{"compound": "bixbyite In2O3", "space_group": "Ia-3", "system": "Be on In's site, charge 0, spin 1/2, on the In site with 6 O at a mean 2.19 Å, about C1 symmetry, nucleus: In with 6 O at 2.18 to 2.20 Å, 3.7 Å from the atom with the most spin", "method": "HSE", "remark": "a lower, rearranged state exists; the isotropic part lacks core polarization", "smallest-magnitude principal value of the ¹¹⁵In hyperfine tensor [MHz]": -12.9, "indium-115 hyperfine tensor eigenvalue with the second-largest absolute value [MHz]": -13.1, "largest-magnitude principal component of the indium-115 hyperfine interaction [MHz]": -14.2}
{"compound": "zincblende InP", "system": "S–vacancy complex (S_P–Vac_P), charge +1, spin 1/2, about C1 symmetry, nucleus: In with 4 P at 2.55 to 2.56 Å, 4.23 Å from the atom with the most spin", "method": "HSE", "remark": "this charge is never the stable one; the isotropic part lacks core polarization", "smallest-magnitude principal value of the ¹¹⁵In hyperfine tensor [MHz]": 108, "indium-115 hyperfine tensor eigenvalue with the second-largest absolute value [MHz]": 110, "largest-magnitude principal component of the indium-115 hyperfine interaction [MHz]": 130}